DFT-HSE06 predicts that extra N atom at an interstitial site near the amorphous Al<sub>2</sub>O<sub>3</sub>/amorphous InGaZn<sub>4</sub>O<sub>7</sub> interface (1.7 Å inward from interface 1 in amorphous InGaZn<sub>4</sub>O<sub>7</sub>, bonded to 1 Al + 2 O at q = +3 and to 1 O + 3 Zn at q = -1) (remark: one site in one model; one charge is only metastable; the glass itself may hold the carrier; not converged with the cell's size; its depth differs with its charge; this method missed its lab check) has a (+2/+1) charge transition level above the a-InGaZn<sub>4</sub>O<sub>7</sub> VBM of 2.77 eV, a (+2/+1) charge transition level below the CBM of amorphous InGaZn<sub>4</sub>O<sub>7</sub> of -0.29 eV, a (+2/+1) charge transition level above the a-Al<sub>2</sub>O<sub>3</sub> VBM of 2.57 eV, a (+2/+1) charge transition level below the CBM of amorphous Al<sub>2</sub>O<sub>3</sub> of 2.87 eV, a (+2/0) charge transition level above the a-InGaZn<sub>4</sub>O<sub>7</sub> VBM of 2.52 eV and a (+2/0) charge transition level below the CBM of amorphous InGaZn<sub>4</sub>O<sub>7</sub> of -0.05 eV.